Simulation summary

Q: What does PBEsol give for H4SeY2 (space group #166)?
A: The hole mass (harmonic mean over directions) is 0.096 m_e.

Q: What does SevenNet-0 (machine-learned potential) give for KRhCl6 (space group R-3) (remark: doubtful: it relaxed to a cell whose proportions differ from the given one's by over 8%)?
A: The energy of formation is -0.90 eV per atom.